Computed values

| compound | space group | case | theory | remark | result |
|---|---|---|---|---|---|
| AuPt₄ | I4/m, #87 | (100) slab, 9.4 Å film | r2SCAN | - | work function 5.39 eV |
| ytterbium(II) bromide | Pnnm, #58 | - | sX-LDA | 4f levels left out | calculated smallest direct gap 5.249 eV |